First-principles data

Nb2 Pd3 Pt3 (space group C222, #21) / RPA@r2SCAN / E_mix (ref. NbPd3 and NbPt3, both I4/mmm) -25.41 meV/atom